Calculated properties

the Mo/o-Hf0.5Zr0.5O2/Mo stack in short circuit ((001)-oriented Pca2_1 film, (110)-oriented metal) (8 cation planes thick, ordered alloy, bcc Mo strained to fit the film, abrupt single-domain model, polarization counted from cubic fluorite, with Nb in place of all the outermost cations and 1/2 O added for each outermost cation at its top interface) was studied in LDA on r²SCAN+rVV10 geometries (remark: not checked against measurements; such voltages were far off in lab checks, mostly with the wrong sign), where its built-in voltage (top electron barrier minus bottom, at zero displacement field) equals 0.32 V.